compound	space group	method	mean atomic volume [Å3/atom]
TaIrRhCo	P-1, triclinic	DFT (PBEsol)	14